atomic Cl adsorbed on Si-terminated tetragonal WSi2(112) precovered with 12.9 O per nm², 1.24 nm² cell by rev-vdW-DF2 (remark: the surface itself rearranges; may include a further rebuilding of the surface) => net Bader charge on the adsorbate -0.73 e, work function change on adsorption -0.18 eV, highest harmonic wavenumber of the adsorbate 381 cm-1
O2* on clean W2N(001) (tetragonal, β-Mo2N prototype), coverage 0.68 per nm², intact by r2SCAN+rVV10 (remark: the program warned about an electronic state; the surface is metastable, as it has a lower form; at best metastable, as a reacted form is lower in r2SCAN+rVV10) => net Bader charge on the adsorbate -1.15 e, work function change on adsorption 0.32 eV, magnitude of the adsorbate's Hirshfeld spin moment 0.00 μB
ZrCl4 adsorbed on the clean m-WO3(001) surface, coverage 0.92 per nm², intact by r2SCAN+rVV10 => net Bader charge on the adsorbate 0.12 e, vacuum level shift on adsorption 0.57 eV
TaCl5 adsorbed on Si-terminated TaSi2(10-12) precovered with 6.5 I per nm², 1.53 nm² cell by rev-vdW-DF2 (remark: the surface itself rearranges; an adsorbed state may be short-lived; the search may have missed a lower arrangement of the layer) => net Bader charge on the adsorbate -0.16 e, work function change on adsorption 0.30 eV, highest harmonic wavenumber of the adsorbate 393 cm-1
CoCp2 adsorbed on fluorinated bixbyite Y2O3(111), with 3.1 bridging F per nm², coverage 0.52 per nm², intact by r2SCAN+rVV10 => net Bader charge on the adsorbate 0.03 e, vacuum level shift on adsorption -0.41 eV, magnitude of the adsorbate's Hirshfeld spin moment 0.98 μB
SiH4 adsorbed on Si-terminated MnP-type RhSi(011) (axes b < a < c) precovered with 12.6 Si per nm², 1.58 nm² cell by rev-vdW-DF2 (remark: the search may have missed a lower arrangement of the layer) => net Bader charge on the adsorbate -0.03 e, work function change on adsorption -0.01 eV, highest harmonic wavenumber of the adsorbate 2168 cm-1
SiH3(NiPr2) adsorbed on aminated monoclinic HfO2(001), with 3.8 bridging NH2 and 3.8 bridging OH per nm², coverage 0.95 per nm², intact by r2SCAN+rVV10 (remark: the surface is metastable, as it has a lower form) => net Bader charge on the adsorbate 0.02 e, vacuum level shift on adsorption -0.40 eV
AlH3(N(CH3)3) adsorbed on Al-terminated θ-CuAl2(001) precovered with 3.3 (Cp) per nm², 1.83 nm² cell by rev-vdW-DF2 (remark: the surface itself rearranges; an adsorbed state may be short-lived; the search may have missed a lower arrangement of the layer) => net Bader charge on the adsorbate -0.62 e, work function change on adsorption -0.18 eV, highest harmonic wavenumber of the adsorbate 3085 cm-1
Al(CH3)3 adsorbed on Mo(321) precovered with 5.4 I per nm², 1.11 nm² cell by rev-vdW-DF2 (remark: the layer rearranges into a higher form than its reference, and a lower one may exist; an adsorbed state may be short-lived) => net Bader charge on the adsorbate -0.12 e, work function change on adsorption -0.18 eV, highest harmonic wavenumber of the adsorbate 3023 cm-1
Ni(EtCp)2 adsorbed on Al/Ni-terminated NiAl(110) precovered with 1.8 CH3CH(CH2)CH3 per nm², 1.64 nm² cell by rev-vdW-DF2 => net Bader charge on the adsorbate -0.07 e, work function change on adsorption -0.26 eV, highest harmonic wavenumber of the adsorbate 3153 cm-1
CoCp2 adsorbed on bare GaAs(110), coverage 0.74 per nm², intact by r2SCAN+rVV10 => net Bader charge on the adsorbate 0.17 e, vacuum level shift on adsorption -1.18 eV, magnitude of the adsorbate's Hirshfeld spin moment 0.87 μB
EtOH adsorbed on bare Si(111), with adatoms and rest atoms (2×2), coverage 0.65 per nm², intact by r2SCAN+rVV10 => net Bader charge on the adsorbate -0.02 e, vacuum level shift on adsorption -1.02 eV